TiW4(110) slab [I4/m], 14.9 Å film by HSE06 (remark: doubtful: it includes the strain energy of another functional's geometry) -> γ_surf 4.1 J m-2
wolframite-type MgMoO4(010) slab, 5.7 Å film by CHGNet 0.3.0 (machine-learned potential) -> γ_surf 0.3 J m-2
Zn7Al(100) slab [I4/mmm], 7.7 Å film by PET-MAD-S 1.6 (machine-learned potential) -> γ_surf 1.1 J m-2
Ag [Fm-3m], (311) surface, 12.2 Å film by SCC-DFTB (tight binding) -> γ_surf 1.2 J m-2; vs experiment: Ag (Fm-3m): mean surface energy 1.14 J/m² (crystal-vapor)